DFT results

1. amorphous SiO2 with 4.1 OH per nm², band of the C-C stretch of CH bonded to two C and Hf (the higher in wavenumber of 2 such; 2 modes per cell) at the reacting site before the step O-H* + O-Hf(C5H5)(NMe2)2* → (O)2Hf(C5H5)(NMe2)* + HNMe2 (earlier: HfCp(NMe2)3 binds at O-H and loses NMe2 as HNMe2), 1.5 nm² cell: rev-vdW-DF2 (remark: one small patch, and a learned potential made the glass) d<sub>avg</sub> of the bonds involved in the stretching mode 1.421 Å
2. bare silicon (001) surface with a 2×1 reconstruction, band of the antisymmetric Si-H stretch of SiH3 bonded to Si (one mode per cell) at the reacting site after the step Si2H6(g) → Si2H5* + H* (at the two atoms of one dimer (bare Si and bare C)), slab model with a cell area of 2.4 nm²: rev-vdW-DF2 (remark: the product may have lower forms) d<sub>avg</sub> of the bonds involved in the stretching mode 1.497 Å